DFT results

An iridium dopant on a strontium site in cubic strontium titanium oxide in #221 was studied in hybrid DFT (HSE06) (remark: spin-orbit coupling matters here, and is left out; less sure for a partly filled d or f shell; the host's gap is unsure), where its (+1/−1) defect level above the top of the valence band equals 2.45 eV and its (+1/−1) defect level below the bottom of the conduction band equals 0.88 eV.
Within DFT (r2SCAN), an extra Ge atom in amorphous SiOCN with 11% H (mean over cells' lowest sites) (remark: not checked against measurements; the glass is a bond-switching model) is found to have a (+2/0) defect level above the top of the valence band of 1.17 eV.
The lithium-nitrogen pair (Li(Zn)–N(O)) in IGZO (InGaZnO4) in #10 (cation-ordered structure, O site coordinated by 2 Ga + 2 Zn, average distance 1.99 Å, total magnetic moment 1 μB for q = +3 and 2 μB for q = +2, metastable configuration for q = +2) was studied in DFT (r2SCAN) (remark: one charge is never the lowest (negative U); this method missed its lab check), where its (+3/+2) defect level above the top of the valence band equals 1.43 eV and its (+3/+2) defect level below the bottom of the conduction band equals 0.36 eV.
Al on Si's site next to As on Si's site in α-quartz SiO2 in P3221 (net spin 1 μB at charge +1 and 0 μB at charge 0) was studied in HISS (remark: this method missed its lab check), where its (+1/0) defect level above the top of the valence band equals 1.01 eV and its (+1/0) defect level below the bottom of the conduction band equals 7.97 eV.
The zinc-vacancy pair (Zn(Sn)–V(O)) in rutile stannic oxide in #136 (most favourable atomic arrangement for each defect charge) was studied in HSEsol (remark: not checked against measurements), where its (+1/0) defect level above the top of the valence band equals 0.60 eV, its pressure coefficient of ε(+1/0) − EV equals -6 meV/GPa and its pressure coefficient of the depth of the (+1/0) charge transition level below the conduction band edge equals 59 meV/GPa.
The tungsten interstitial in sapphire (aluminium oxide) (overall spin moment 1 μB when the defect charge is +3, 2 μB when it is +2, metastable arrangement when it is +3) was studied in DD-r2SCAN (remark: one charge is never the lowest (negative U); the same atoms are lower as another defect), where its (+3/+2) defect level above the top of the valence band equals 4.10 eV and its (+3/+2) defect level below the bottom of the conduction band equals 6.04 eV.
Within r2SCAN+rVV10 + SOC, Br on Se's site in free-standing monolayer InSe (remark: such values missed their lab check) is found to have a (+1/−1) defect level above the top of the valence band of 1.68 eV, a (+1/−1) defect level below the bottom of the conduction band of 0.37 eV and a vacuum-aligned ε(+1/-1) of -4.56 eV.
The sulfur-zinc pair (S(N)–Zn(Al)) in aluminum nitride (AlN) (most favourable atomic arrangement for each defect charge) was studied in DD-r2SCAN (remark: not checked against measurements), where its (+1/0) defect level above the top of the valence band equals 0.81 eV, its pressure coefficient of ε(+1/0) − EV equals -4 meV/GPa and its pressure coefficient of the depth of the (+1/0) charge transition level below the conduction band edge equals 48 meV/GPa.
A silicon dopant on a cadmium site in cadmium telluride (CdTe) was studied in r2SCAN+rVV10 with HSE06 band edges (remark: spin-orbit coupling matters here, and is left out; a charge may not be stable), where its (+2/+1) defect level above the top of the valence band equals 0.90 eV, its (+2/+1) defect level below the bottom of the conduction band equals 0.67 eV, its (+1/0) defect level above the top of the valence band equals 1.14 eV and its (+1/0) defect level below the bottom of the conduction band equals 0.44 eV.
Within DD-r2SCAN, N on O's site next to interstitial H in β-Ga2O3 in C2/m (on the O site with 3 Ga neighbours at a mean 1.91 Å, net spin 1 μB at charge +3 and 0 μB at charge +2, in a metastable form at charge +2) (remark: the pair isn't bound at some charges) is found to have a (+3/+2) defect level above the top of the valence band of 2.68 eV and a (+3/+2) defect level below the bottom of the conduction band of 2.86 eV.
A palladium dopant on a titanium site in tetragonal lead titanium oxide was studied in DD-RSH-CAM (remark: less sure for a partly filled d or f shell), where its (−3/−4) defect level above the top of the valence band equals 2.75 eV and its (−3/−4) defect level below the bottom of the conduction band equals 1.11 eV.
Within r2SCAN+rVV10 + SOC, Hf on Se's site in free-standing monolayer 2H-MoSe2 (remark: such values missed their lab check) is found to have a (+1/0) defect level above the top of the valence band of -0.02 eV, a (+1/0) defect level below the bottom of the conduction band of 1.48 eV and a vacuum-aligned ε(+1/0) of -5.50 eV.